| formula | symmetry | system | theory | result |
|---|---|---|---|---|
| Hg$_3$TeO$_6$ | #206 | - | HSE06 hybrid DFT | calculated E$_g$^dir 2.54 eV |
| beryllium-doped BP with a dopant concentration of 10^19 cm⁻³, annealed at 600 °C after growth at 1100 °C, an anion share of 0.5 and a hydrogen partial pressure of 10^−1 bar | - | - | VASP (PBEsol with hybrid band edges) | base-10 logarithm of the hole concentration per cm³ 18.76; acceptor ionization energy E$_A$ 0.0792 eV; supersaturation of the dopant 0.0536 eV |
| KRu2P2 | I4/mmm | (001) surface | r²SCAN+rVV10 | WF 1.30 eV |
| Si: the Si(001) surface with 1 C, 1 O and 1 H added, structure 54d61c | - | - | Our DFT code (PBEsol) | E − E$_{start}$ 0.33 eV |